Calculated properties

Formula	System	Theory	Remark	Result
H3PO4-induced Si–O bond rupture in aqueous solution for the borosilicate glass model Si(OH)3-OB(OH)2	associative pathway, 3 additional explicit waters, etchant concentration 1 mol/L	ωB97M-V/SMD//B3LYP-D4	this method missed its lab check; the change with temperature is unreliable	largest free energy barrier at 80 °C measured from the reactants or any preceding minimum 74.8 kJ/mol; log10 of the Eyring rate constant per bond (s⁻¹) at 80 °C and 1 M etchant 1.8; largest free energy barrier at 160 °C measured from the reactants or any preceding minimum 93.1 kJ/mol; log10 of the Eyring rate constant per bond (s⁻¹) at 160 °C and 1 M etchant 1.7
Zr–Pb pair (neutral atoms, isolated)	lowest-energy state found, with respect to the isolated atoms	scalar-relativistic ωB97M-V	not checked against measurements; lacks spin-orbit coupling, which matters here	interatomic potential energy U(r) at r = 1.8 Å 11.50 eV; interatomic potential energy U(r) at r = 2 Å 4.138 eV; interatomic potential energy U(r) at r = 2.2 Å 0.694 eV; interatomic potential energy U(r) at r = 2.4 Å -0.737 eV; interatomic potential energy U(r) at r = 2.6 Å -1.456 eV
[Si(C2H2O3)(OH)2(H2O)] dissolved in water	trigonal bipyramidal, singlet, ligand bound by 1 alcohol O and 1 carboxyl O; ligand, in any protonation state: glycolate	ωB97M-V/SMD//B3LYP-D4 with no outer waters	-	HOMO energy -10.445 eV; LUMO eigenvalue (state may have diffuse character) 0.641 eV; Gibbs energy of solvation in a continuum solvent -119.1 kJ/mol; dipole moment 11.59 D
Nb/N co-doped CaTiO3 perovskite (1 Nb replacing Ti and 1 N replacing O per 8 f.u.)	most favorable arrangement found, cell and ions relaxed, space group P1, pseudo-cubic axes with a ≤ b ≤ c, monodomain fixed-strain response at 0 K	DFT-PBEsol	the same calculation in r2SCAN+rVV10 missed its lab check; functionals disagree on how polar it is; the cell is polar, so this may be a frozen ferroelectric's response; r2SCAN+rVV10 overestimates undoped CaTiO3's permittivity	smallest principal static dielectric constant ε_s,min 94.6; median eigenvalue of the static permittivity tensor ε_s 145; largest principal static dielectric constant 209
amorphous In-Ga-Zn oxide (In:Ga:Zn = 2:1:1)	O atom (bonded to 1 In and 2 Ga at 1.83 to 2.13 Å), defect-free, quenched sample 3	r2SCAN with semicore states	such values missed their lab check; a learned potential made the glass	¹⁷O quadrupole coupling constant (C_Q) 5.54 MHz
Ru interstitial in a-HfSiO4	charge state +1, averaged over the lowest-energy site in each cell	DFT-r2SCAN	a learned potential made the glass	QTAIM charge of Ru 0.75 e; total magnetization 2.3 μB
the gas-phase ion-pair formation e⁻ + Hf(OMe)4(CO) → Hf(OMe)4⁻ + CO⁺ + e⁻	-	r2SCAN-D4//ωB97X-D3(BJ)	not checked against measurements	thermodynamic energy threshold E_thr at 0 K 14.56 eV
slab of Si(001) with an otherwise unterminated 2×1 surface	band of the Si-H stretch of SiH bonded to three Si (2 modes per cell) at the reacting site before the step H* + H* → H2(g) (at the two atoms of one dimer (Si-H and Si-H)), simulation cell of 2.4 nm²	DFT-PBEsol	-	avg. bond length (stretching bonds) 1.506 Å
amorphous Si3N4 surface with 4.3 NH2 nm⁻² and 4.3 NH nm⁻²	reaction iPrOH → OiPr* + H* (by O-H scission, opening one of the surface's Si-N bonds; iPrOH = isopropanol), cell footprint 1.16 nm², gas pressure set to 10 Pa	transition-state theory on ωB97M-V//r2SCAN+rVV10	r2SCAN+rVV10 missed its lab check on sticking probabilities; its edge-sharing tetrahedra may be unusually reactive; one patch of a glass that a learned potential made; the slab has a lower form	k_B T² d ln k/dT for the reaction from the adsorbed state at 250 °C 1.34 eV; log10 of the first-order rate constant for reaction of the adsorbed species, in s⁻¹, at 250 °C -1.2; base-10 logarithm of the reverse rate coefficient in s⁻¹ at 250 °C -3.0; log10 of the one-way (forward) rate per site in s⁻¹ at 250 °C, with no reverse reaction -6.0
amorphous In-Ga-Zn oxide (In:Ga:Zn = 2:2:1)	Ga atom (bonded to 4 O at 1.82 to 1.92 Å), defect-free, quenched sample 7	r2SCAN with semicore states	such values missed their lab check; a learned potential made the glass	gallium-71 quadrupolar coupling C_Q -28.0 MHz
amorphous InGaZnO4	O atom (neighbours Zn at 2.05 Å (which has 5 O), In at 2.12 Å (5 O), In at 2.18 Å (5 O), In at 2.27 Å (5 O); 2.72 Å from the defect) at an O vacancy holding one H (charge +1; as H on metal; the missing O was bonded to 3 In and 1 Zn; nearest metals In at 2.1 Å, In at 2.3 Å, In at 2.4 Å, Zn at 2.4 Å and Zn at 3.0 Å)	LAK ΔSCF on r2SCAN geometries	not checked against measurements; a learned potential made the glass; without the cell's charged background, about 0.2 eV higher per unit of positive charge	ΔE_B(O 1s) with respect to the pristine-film O average -0.03 eV
gaseous Hf(MeCp)2	name: bis(methylcyclopentadienyl)hafnium	B2GP-PLYP-D3(BJ)//ωB97X-D3(BJ)	not checked against measurements; a ground state's spin is unsure; more diffuse functions might bind the anion more	electron affinity E(optimized neutral) − E(optimized anion) 0.21 eV
diamond (carbon)	substitutional sulfur dopant, +2 charge state, excluding phonon scattering by free carriers	HSE06 (partly with r2SCAN force constants) + T-matrix and Boltzmann transport	the same calculation in r2SCAN missed its lab check on dopants that give free carriers; from a small supercell, whose images affect the defect strongly	lattice contribution to the thermal conductivity at 300 K with 1 × 10¹⁷ defects per cm³ 2610 W/mK; k_L (300 K, defect conc. 1e18 cm⁻³) 2520 W/mK; phononic thermal conductivity at 300 K with 1 × 10¹⁹ defects per cubic centimetre 2020 W/mK; κ_latt(300 K) at a defect concentration of 1×10²⁰ cm⁻³ 1090 W/mK; lattice thermal conductivity at 300 K for a defect concentration of 1 × 10²¹ cm⁻³ 455 W/mK
non-crystalline SiO2 with 4.1 surface OH groups per square nanometer	MoOCl4 adsorbed, cell footprint 1.45 nm², gas pressure set to 10 Pa	transition-state theory on optB88-vdW//r2SCAN+rVV10	not checked against measurements; one patch of a glass that a learned potential made; the slab has a lower form	log10 θ_eq of the intact molecule at 250 °C, neglecting reactions -5.1
amorphous In-Zn-O with In:Zn = 1:3	without defects	LAK on r2SCAN geometries	such values missed their lab check, which had only other elements; a learned potential made the glass	mean absolute C_Q(¹¹⁵In), avg. of 4 quenched samples 187 MHz; mean ¹¹⁵In NQCC magnitude (C_Q, lowest of 4 quenched configurations) 178 MHz; site-averaged absolute QCC (C_Q) of In-115, maximum among 4 quenched structures 198 MHz; scatter (1σ) of the mean size of the quadrupole coupling C_Q of ¹¹⁵In (over 4 quenched samples) 9 MHz
clean Au(111) single-crystal surface	ordered monolayer of the phosphonic acid C6H7O3P (R-PO(OH)2 → RPO3H* + ½ H2, R = phenyl), 3.92 molecules/nm², 2 per cell	r2SCAN+rVV10 on rev-vdW-DF2 geometries	not checked against measurements; without the herringbone reconstruction	energy change per molecule on reaction of the gas with the uncoated surface (negative if energy is released) -0.91 eV; bare-surface work function Φ_0 5.30 eV